| Compound | Method | C-H distance in the transition state (breaking bond) [Å] | Magnitude of the transition state's imaginary frequency (rigid slab) [cm-1] | Net Bader charge on the adsorbate in the transition state [e] | Zero-point correction to the forward barrier [eV] |
|---|---|---|---|---|---|
| H-elimination step cyclo[C(CC)CCHCCHCH]* → cyclo[C(CC)CCCCHCH]* + H* on an Ru(10$\bar{1}$1) slab | rev-vdW-DF2 | 1.63 | 1005 | -1.62 | -0.18 |